Simulation summary

amorphous InGaZnO4 generated with a cooling rate of 270 K/ps, O atom (bonded to 3 In and 1 Ga at 1.84 to 2.56 Å), pristine structure from quench run 1 / LAK on r2SCAN geometries (remark: such values missed their lab check; a learned potential made the glass) / quadrupole coupling C_Q of ¹⁷O: 2.39 MHz